Computed values

[PET-OMat-S (machine-learned potential)] TaTi4C5 [#87]: cell volume per atom = 10.4 Å^3/atom
[r²SCAN] CsAgS3 [#15], (010) surface, film 12.9 angstroms in thickness: electron affinity = 3.23 eV
[LDA] Sr3Sn2GeF18 [#71] (remark: doubtful: it includes the strain energy of another functional's geometry): ΔH_f = -3.24 eV atom⁻¹
[HISS+SOC] MgTaPt2 [P4/mmm], (110) surface, 12.1 Å film: computed band gap = 0.00 eV
[revTPSS] TaSnS2Se2 [#164], neutral Sn on the Ta site, 24-atom simulation cell: density of states within about 0.4 eV of the Fermi energy = 0.261 states/eV per atom
[LDA] Mg3Cd2Zn3S8 [#6], Sb substitutional on Mg (site 3 of 3), 1 in every 6 substituted (remark: doubtful): cell spin magnetic moment = 0.330 μ_B, highest spin magnetic moment among all atomic sites = 0.170 μ_B
[PBEsol] Fe3Ga2 [R-3m], (10-11) surface, 6.7 Å film: computed band gap = 0.00 eV
[RS-DDH] Sr3Sc4O9 [#146], Pb substitutional on Sc (site 2 of 4), 1 in every 8 substituted: computed maximum bandgap in the neighbourhood of the Fermi energy = 1.921 eV, computed electronic gap between occupied and empty levels = 1.419 eV, cell spin magnetic moment = 1 μ_B, highest spin magnetic moment among all atomic sites = 0.185 μ_B
[PBEsol] ScOsGe [#189], (10-10) surface, film 6.0 angstroms in thickness: E_vac − E_F = 4.01 eV
[PET-OMat-S (machine-learned potential)] Y8Ir6CuAu [#139]: v_t (polycrystal) = 1.832 km s⁻¹, Debye temperature Θ_D from the average sound velocity = 223.4 K
[HSEsol] HfTiW14 [#65]: density of states within about 0.4 eV of the Fermi energy = 0.389 states/eV per atom
[TM] Cs2TiSb2 [#72], neutral Sb monovacancy, 30-atom simulation cell (remark: doubtful): cell spin magnetic moment = 1 μ_B, highest spin magnetic moment among all atomic sites = 0.878 μ_B
[r²SCAN] 2H-BaNiO3 [P63/mmc], Sb substituting for Ni, 1 in 12: cell spin magnetic moment = 1 μ_B, highest spin magnetic moment among all atomic sites = 0.480 μ_B
[optPBE-vdW] Ag2Cu3F8 [#12]: total magnetic moment per atom = 0.23 μB per atom
[HSE06] TiNiAl2 [#123], (110) surface, film 6.0 angstroms in thickness: density of states within about 0.2 eV of the Fermi energy = 0.662 states/eV per atom
[v2-sregTM] Pd6Zn2B, (111)-oriented film, ≈9-Å-thick layer, indices in the ordered crystal's lattice basis (remark: doubtful): density of states within about 0.2 eV of the Fermi energy = 0.257 states/eV per atom
[PBEsol] FePdSb4 [#14], (010) surface, film 12.7 angstroms in thickness: E_vac − E_F = 4.28 eV
[PBEsol] CoNi3 [#12]: cell length a = 4.232 Å, length of lattice vector b = 2.445 Å, unit-cell edge length c = 8.135 Å, density ρ = 9.415 g/cc, ⟨d_NN⟩ = 2.440 Å, mean bond length at the Ni site for 12-fold coordination = 2.449 Å
[SevenNet-0 (machine-learned potential)] Hf4TiVN4 [#8]: bulk modulus = 202 GPa
[r²SCAN] manganese aluminum (MnAl) [#221], Sn substitutional on Mn, 1 in every 16 substituted: density of states within about 0.4 eV of the Fermi energy = 0.505 states/eV per atom, spin polarisation in the vicinity of the Fermi level = -46.08 %, highest spin magnetic moment among all atomic sites = 3.478 μ_B
[r²SCAN] In2GaAlAs4 [#38]: cell volume per atom = 25.5 Å^3/atom
[SevenNet-l3i5+D3(BJ) (machine-learned potential)] SbScO3 [#160]: cell volume per atom = 14.7 Å^3/atom
[r²SCAN] Sc6ZrS8 [#225], neutral N at an interstitial site, 30-atom cell, chemical potentials of the pure elements: energy of formation = 1.40 eV
[HSE06] Fr2NaInF6 [#225]: computed minimum direct energy gap = 7.266 eV